W$_{2}$Ir$_{5}$Pt (Amm2); r²SCAN; EFG tensor eigenvalue V$_{zz}$ for Pt: -3.65 ×10²¹ V/m²; platinum electric field gradient (EFG) asymmetry parameter: 0.40
CeAuSn (P6$_{3}$/mmc); r²SCAN; EFG tensor eigenvalue V$_{zz}$ for Au: 34.0 ×10²¹ V/m²; gold electric field gradient (EFG) asymmetry parameter: 0.00; magnitude of the Au quadrupole coupling constant: 449 MHz; highest Au NQR frequency: 225 MHz
Ca$_{3}$AuGa$_{3}$ (C2/m); r²SCAN; EFG tensor eigenvalue V$_{zz}$ for Au: 19.4 ×10²¹ V/m²; gold electric field gradient (EFG) asymmetry parameter: 0.05; magnitude of the Au quadrupole coupling constant: 256 MHz; highest Au NQR frequency: 128 MHz
Y$_{4}$Pt$_{2}$Ga$_{5}$ (P2/m); r²SCAN; EFG tensor eigenvalue V$_{zz}$ for Pt: 40.2 ×10²¹ V/m²; platinum electric field gradient (EFG) asymmetry parameter: 0.22
BaCaPtSi$_{3}$ (Fmmm); r²SCAN; EFG tensor eigenvalue V$_{zz}$ for Pt: 36.6 ×10²¹ V/m²; platinum electric field gradient (EFG) asymmetry parameter: 0.11
Cu$_{6}$Au (R$\bar{3}$m); r²SCAN; EFG tensor eigenvalue V$_{zz}$ for Au: -3.47 ×10²¹ V/m²; gold electric field gradient (EFG) asymmetry parameter: 0.00; magnitude of the Au quadrupole coupling constant: 45.9 MHz; highest Au NQR frequency: 22.9 MHz
Ni5Pt2 (C2/c); r²SCAN; EFG tensor eigenvalue V$_{zz}$ for Pt: 2.80 ×10²¹ V/m²; platinum electric field gradient (EFG) asymmetry parameter: 0.69
RbIrH2Cl8 (P-1); r2SCAN+rVV10; EFG tensor eigenvalue V$_{zz}$ for Ir: 22.5 ×10²¹ V/m²; iridium electric field gradient (EFG) asymmetry parameter: 0.25
HgSnSe (Cmme); r2SCAN+rVV10; EFG tensor eigenvalue V$_{zz}$ for Hg: 17.2 ×10²¹ V/m²; mercury electric field gradient (EFG) asymmetry parameter: 0.44; magnitude of the Hg quadrupole coupling constant: 161 MHz; highest Hg NQR frequency: 83.2 MHz
Ba$_{2}$RuIrSi$_{2}$ (P$\bar{4}$m2); r2SCAN+rVV10; EFG tensor eigenvalue V$_{zz}$ for Ir: 24.0 ×10²¹ V/m²; iridium electric field gradient (EFG) asymmetry parameter: 0.00; magnitude of the Ir quadrupole coupling constant: 473 MHz; highest Ir NQR frequency: 237 MHz
Ba$_{2}$Au$_{2}$In (Cmmm); r²SCAN; EFG tensor eigenvalue V$_{zz}$ for Au: 28.5 ×10²¹ V/m²; gold electric field gradient (EFG) asymmetry parameter: 0.58
Ca$_{8}$PtAg$_{2}$ (Cm); r²SCAN; EFG tensor eigenvalue V$_{zz}$ for Pt: 5.30 ×10²¹ V/m²; platinum electric field gradient (EFG) asymmetry parameter: 0.03